Crystal; Method; Remark; Distance to the nearest Si atom (at the easiest hop's saddle) [Å]; Height above the clean surface's outermost atom (at the easiest hop's saddle) [Å]; Bader charge (at the easiest hop's saddle) [e]; Magnitude of its Hirshfeld spin moment (at the easiest hop's saddle) [μB]
single Mo adatom on clean Si(100)-p(2×2) with buckled dimers; r²SCAN+rVV10; probably depends on the cell's size; 2.47; 1.31; 0.37; 3.70